Calculations on a free-standing (111) film of 5 cation layers cut from cubic (fluorite, Fm-3m) CeO2 (at +2% biaxial strain, bare) with r2SCAN+rVV10 (remark: not checked against measurements) yield a mean bond length of surface oxygen with 3 cation neighbours of 2.37 Å, a mean Bader charge q$_{B}$ of μ_3-O at the surface of -1.19 e, a mean bond length of surface oxygen with 4 cation neighbours of 2.36 Å and a mean Bader charge q$_{B}$ of μ_4-O at the surface of -1.17 e.